{"formula": "Sr2Au2Al", "sg": "C2/c", "xc": "r2SCAN", "size of the Au NMR quadrupolar coupling CQ [MHz]": 344, "frequency of the uppermost Au NQR line [MHz]": 173}
{"formula": "BaOs₂O₆", "sg": "P3̄1m", "xc": "r2SCAN", "size of the Os NMR quadrupolar coupling CQ [MHz]": 313, "frequency of the uppermost Os NQR line [MHz]": 157}
{"formula": "CoRuRh₂Ir₄", "sg": "P2/m", "xc": "r2SCAN", "size of the Ru NMR quadrupolar coupling CQ [MHz]": 23.3, "frequency of the uppermost Ru NQR line [MHz]": 6.50}
{"formula": "Ti₃Ir₂In₃", "sg": "P6̄2m", "xc": "r2SCAN", "size of the Ir NMR quadrupolar coupling CQ [MHz]": 218, "frequency of the uppermost Ir NQR line [MHz]": 109}
{"formula": "Na2MgIrO4", "sg": "P2/m", "xc": "r2SCAN", "size of the Ir NMR quadrupolar coupling CQ [MHz]": 282, "frequency of the uppermost Ir NQR line [MHz]": 156}
{"formula": "VWNiIr", "sg": "Pmmm", "xc": "r2SCAN", "size of the Ir NMR quadrupolar coupling CQ [MHz]": 233, "frequency of the uppermost Ir NQR line [MHz]": 123}
{"formula": "SrHgZn₂F₈", "sg": "I4̄", "xc": "r2SCAN", "size of the Hg NMR quadrupolar coupling CQ [MHz]": 12.9, "frequency of the uppermost Hg NQR line [MHz]": 6.45}
{"formula": "CaIrPtGa₂", "sg": "P4/nmm", "xc": "r2SCAN", "size of the Ir NMR quadrupolar coupling CQ [MHz]": 292, "frequency of the uppermost Ir NQR line [MHz]": 146, "principal EFG component Vzz at the Pt site [×10²¹ V/m²]": 15.9, "Pt-site field-gradient asymmetry parameter": 0.00}